Crystal, Space group, Method, Result
IrCuB, Fdd2, DFT (r2SCAN), "electrons per atom (filled shells, Ir 5d) 7.9; band centre from the Fermi level (filled shells, Ir 5d) -4.12 eV; electrons per atom (filled shells, Cu 3d) 9.7; band centre from the Fermi level (filled shells, Cu 3d) -3.02 eV; electrons per atom (filled shells, B 2p) 2.6; band centre from the Fermi level (filled shells, B 2p) -5.27 eV"
LaAg6Zn2, P4/mmm, DFT (r2SCAN), "electrons per atom (filled shells, Zn 3d) 10; band centre from the Fermi level (filled shells, Zn 3d) -7.50 eV"
V2P2O7, C2/m, r2SCAN+U, "electrons per atom (filled shells, V 3d) 3.4; band centre from the valence band top (filled shells, V 3d) -0.72 eV; electrons per atom (filled shells, P 3p) 0.9; band centre from the valence band top (filled shells, P 3p) -7.98 eV; electrons per atom (filled shells, O 2p) 4.9; band centre from the valence band top (filled shells, O 2p) -5.77 eV"
CeUH2Cl4, P-6m2, r2SCAN+rVV10, "electrons per atom (filled shells, U 5f) 3.2; band centre from the valence band top (filled shells, U 5f) -0.38 eV; electrons per atom (filled shells, H 1s) 1.1; band centre from the valence band top (filled shells, H 1s) -4.35 eV; electrons per atom (filled shells, Cl 3p) 5.3; band centre from the valence band top (filled shells, Cl 3p) -5.21 eV"
LaNiSn, P-62m, DFT (r2SCAN), "electrons per atom (filled shells, La 5d) 2.3; band centre from the Fermi level (filled shells, La 5d) -2.45 eV; electrons per atom (filled shells, La 4f) 0.2; band centre from the Fermi level (filled shells, La 4f) -1.64 eV; electrons per atom (filled shells, Ni 3d) 8.9; band centre from the Fermi level (filled shells, Ni 3d) -1.89 eV"
scandium digermanate (Sc2Ge2O7), Fd-3m, DFT (r2SCAN), "electrons per atom (filled shells, O 2p) 5.0; band centre from the valence band top (filled shells, O 2p) -2.59 eV"
ScAg2Sb, P4/mmm, DFT (r2SCAN), "electrons per atom (filled shells, Sc 3d) 2.0; band centre from the Fermi level (filled shells, Sc 3d) -2.19 eV; electrons per atom (filled shells, Ag 4d) 9.8; band centre from the Fermi level (filled shells, Ag 4d) -4.96 eV; electrons per atom (filled shells, Sb 5s) 1.7; band centre from the Fermi level (filled shells, Sb 5s) -9.92 eV"
TaNi2B2, Cmc21, DFT (r2SCAN), "electrons per atom (filled shells, Ta 5d) 3.9; band centre from the Fermi level (filled shells, Ta 5d) -3.41 eV; electrons per atom (filled shells, Ni 3d) 8.7; band centre from the Fermi level (filled shells, Ni 3d) -2.82 eV; electrons per atom (filled shells, B 2p) 2.8; band centre from the Fermi level (filled shells, B 2p) -4.71 eV"
Mo2Te3Se, P-6m2, r2SCAN+rVV10, "electrons per atom (filled shells, Mo 4d) 5.4; band centre from the valence band top (filled shells, Mo 4d) -2.46 eV; electrons per atom (filled shells, Te 5s) 1.8; band centre from the valence band top (filled shells, Te 5s) -11.28 eV; electrons per atom (filled shells, Te 5p) 4.1; band centre from the valence band top (filled shells, Te 5p) -3.07 eV"
Rh2SbTe3, Pm, DFT (r2SCAN), "electrons per atom (filled shells, Rh 4d) 8.3; band centre from the Fermi level (filled shells, Rh 4d) -3.27 eV; electrons per atom (filled shells, Sb 5s) 1.7; band centre from the Fermi level (filled shells, Sb 5s) -9.88 eV; electrons per atom (filled shells, Sb 5p) 3.1; band centre from the Fermi level (filled shells, Sb 5p) -3.79 eV"
MgAu6In, Amm2, DFT (r2SCAN), "electrons per atom (filled shells, Au 5d) 9.7; band centre from the Fermi level (filled shells, Au 5d) -4.77 eV; electrons per atom (filled shells, In 5s) 1.3; band centre from the Fermi level (filled shells, In 5s) -6.63 eV; electrons per atom (filled shells, In 5p) 2.6; band centre from the Fermi level (filled shells, In 5p) -4.36 eV"
FeNi2Pt9, P4/mmm, DFT (r2SCAN), "electrons per atom (filled shells, Fe 3d) 6.4; band centre from the Fermi level (filled shells, Fe 3d) -4.13 eV; electrons per atom (filled shells, Ni 3d) 8.7; band centre from the Fermi level (filled shells, Ni 3d) -1.95 eV; electrons per atom (filled shells, Pt 5d) 9.0; band centre from the Fermi level (filled shells, Pt 5d) -3.67 eV"